Computed values

When a surface Al atom (bonded to 3 O and H; 0.4 Å above the adsorbate-free surface's top heavy atom) beside intact adsorbed SiH3Cl on bare α-Al2O3(0001) (coverage 0.73 per nm²) is calculated with r2SCAN ΔSCF on r2SCAN+rVV10 geometries (remark: its lab check passed, but had no case like this; partly dissociated, with a bond stretched by over 18%; at best metastable, as a reacted form is lower; a bond of the surface opens), the binding energy offset of the aluminum 2p3/2 photoemission peak from the substrate's own peak is 0.38 eV, the initial-state contribution to the substrate-referenced aluminum 2p3/2 binding-energy shift is 0.13 eV and the final-state (screening) contribution to the Al 2p3/2 binding energy shift from the substrate line is 0.25 eV.